DFT results

molybdenum digermanide (MoGe$_2$) in Pnma, no. 62, isolated Bi impurity | r2SCAN | dissolution energy of bismuth 1.62 eV | Bi solution enthalpy at saturation 1.62 eV | change in crystal volume on incorporating a single bismuth impurity 10.7 Å³
Zr$_8$C$_3$N$_4$ in C2/m, no. 12, isolated Bi impurity | PBEsol | dissolution energy of bismuth 5.14 eV | Bi solution enthalpy at saturation 5.62 eV | change in crystal volume on incorporating a single bismuth impurity 7.7 Å³
NbGe in P2$_1$3, no. 198, isolated Bi impurity | r2SCAN | dissolution energy of bismuth 1.33 eV | Bi solution enthalpy at saturation 1.33 eV | change in crystal volume on incorporating a single bismuth impurity 9.2 Å³
Hf$_2$MoC$_3$ in P$\bar{3}$m1, no. 164, isolated Bi impurity | r2SCAN | dissolution energy of bismuth 5.77 eV | Bi solution enthalpy at saturation 5.77 eV | change in crystal volume on incorporating a single bismuth impurity 7.8 Å³